LDA predicts that the (010) orthorhombic CoPt₅ surface (space group Cmmm, No. 65) (slab thickness = 17.4 Å) (remark: doubtful: it includes the strain energy of another functional's geometry) has a surface energy of 2.30 J/m2.
r²SCAN predicts that the (112̄0) trigonal K₂AgCoH₆ surface (space group P3̄m1, No. 164) (slab thickness = 8.4 Å) has an ionization energy of 3.76 eV.
MS-PBEl gives HfTa2AlC2 (space group P63/mmc) a density of states within about 0.4 eV of the Fermi level of 0.273 states/eV per atom.
HSE06 gives MgAl2SeS3 (space group Cm) an elastic Debye temperature of 340.7 K.
PBEsol gives the (100) tetragonal Rh₂Pd surface (space group I4/mmm, No. 139) (slab thickness = 5.4 Å) a work function of 4.86 eV.
r²SCAN+rVV10 predicts that a neutral vacant Sc site in orthorhombic ScNiNO (space group Pmmm, No. 47) (periodic cell with 32 atoms) (remark: doubtful) has a net spin moment of the cell of 0.003 μB and a largest spin moment on one atom of 1.517 μB.
HSE06 predicts that the (100) surface of SrMg2In6 (space group Immm) (8.9 Å film) has a density of states within about 0.2 eV of the Fermi level of 0.379 states/eV per atom.
r²SCAN predicts that the (100) surface of TiNbGe2Si2 (space group C2) (4.3 Å film) has a mean distance to the nearest neighbour of 2.515 Å, a distance between the film's outermost nuclei of 2.484 Å and a shortest distance between two atoms of 2.442 Å.
PBEsol gives substitutional N on the H site in perovskite LiNiH₃ (substituted fraction x = 1/24) a lattice constant a of 3.240 Å, a mean distance from the doped site to its 2 nearest neighbours of 1.732 Å and a change in volume per atom of 2.854 %.
r²SCAN gives cubic LaPo (lanthanum polonide) (space group Fm3̄m, No. 225) a density of states within about 0.4 eV of the Fermi level of 0.738 states/eV per atom.
PBEsol predicts that the (100) Rh2O3(II)-type ferric oxide surface (slab thickness = 6.9 Å) (remark: doubtful) has a surface energy of 0.94 J/m2. When Fe2O3 (haematite, R-3c) is measured, the mean surface energy is 1.357 J/m² (surface free energy in vacuo).
LDA predicts that the (001) surface of Ti6CrGa5 (space group Immm) (6.0 Å film) has a work function of 4.09 eV.
r²SCAN predicts that Sn3Ge2 (space group Cm) has a density of states within about 0.4 eV of the Fermi level of 0.414 states/eV per atom.
r²SCAN+rVV10 gives a neutral vacant Co site (next to 4 Co, 6 Cu and 2 Ni) in orthorhombic Co₃NiCu₄ (space group Amm2, No. 38) (32-atom host supercell, chemical potentials taken from the elemental phases) (remark: doubtful: it includes the strain energy of another functional's geometry) a formation energy of 1.33 eV.
r²SCAN predicts that tetragonal VNi₂Ga (space group I4/mmm, No. 139) (remark: doubtful: it relaxed to a cell whose proportions differ from the given one's by over 8%) has a density of states within about 0.4 eV of the Fermi level of 0.872 states/eV per atom.
LDA gives trigonal Ge₃Se₂Te (space group P3m1, No. 156) a calculated widest gap near the Fermi level of 0.401 eV and a calculated gap between filled and empty levels of 0.401 eV.
r²SCAN gives the (010) orthorhombic Mn₂ZrWO₈ surface (space group Cmmm, No. 65) (slab thickness = 10.5 Å) (remark: not the ground state) a surface energy of 0.35 J/m2.
r²SCAN gives a (100) surface slab of Zn₂InAl₂ (~10 Å thick, indexed on the ordered crystal's axes, outermost In replaced by Sn) a calculated band gap of 0.00 eV.
AM05 gives tetragonal TiVO₄ (space group I4̄m2, No. 119) a density of states within about 0.4 eV of the Fermi level of 0.464 states/eV per atom, a spin polarisation near the Fermi level of 84.61 % and a largest spin moment on one atom of 0.899 μB.
PET-OMAD-S (machine-learned potential) predicts that monoclinic Sn₆Se₄S (space group C2, No. 5) has a bulk modulus of 40 GPa.
PBEsol gives the (100) surface of LaCuIrGe2 (space group I-4m2) (8.3 Å film) a work function of 3.65 eV.
PBEsol predicts that substitutional Al on the B site in rhombohedral BaSb₂B₂O₇ (space group R32, No. 155) (substituted fraction x = 1/6) (remark: doubtful: the cell isn't fully relaxed) has a substitution energy of -1.13 eV.
PBEsol+DMFT gives Zr3TiMoC4 (space group Cm) (remark: doubtful: differences from other cells or methods may come from unequal k-meshes, smearings or other settings) a mass enhancement of the quasiparticles of 1.074.
PBEsol+D3(BJ) predicts that substitutional Bi on the Sb site in trigonal RbKNaSb (space group P3̄m1, No. 164) (substituted fraction x = 1/8) (remark: doubtful: it includes the strain energy of another functional's geometry) has a substitution energy of 0.17 eV.